Computed values

interstitial hydrogen close to the interface of a-Al2O3 on 1L WSe2, 0.4 Å into monolayer WSe2 from interface 2, bonded to 1 O in charge state +1 and to 1 Al in charge state -1 / HSE06+D3(BJ) (remark: one site in one model; its depth differs with its charge) / net spin magnetic moment in charge state +1 0.00 Bohr magnetons / shortest bond distance from the H atom, to a neighbouring O, charge state +1 0.975 Å / atomic charge of H in the intrinsic atomic orbital basis, charge state +1 0.40 e
O vacancy decorated with 2 Cl atoms near the amorphous SiO2/amorphous InGaZnO4 interface, 1.3 angstroms inside the InGaZnO4 (amorphous) from interface 1 / hybrid DFT (HSE06) (remark: one site in one model; its depth differs with its charge) / net spin magnetic moment in charge state 0 0.00 Bohr magnetons
one Cl atom on free-standing monolayer h-BN with a four-atom hole (one N and its three neighbours) whose 6 rim atoms each carry one H, as landed / RPBE-D3(0) on r2SCAN+rVV10 geometries / net magnetic moment 1 Bohr magnetons
a Si vacancy near the interface of Al2O3 on 4H-SiC(0001), 5.9 Å into the 4H-SiC from interface 1, the Si face, (0001), of 4H-SiC against Al2O3, at a site bonded to 4 C / hybrid DFT (HSE06) (remark: one site in one model) / net spin magnetic moment in charge state -4 0.00 Bohr magnetons / nearest C–C spacing across the vacancy for q = -4 3.37 Å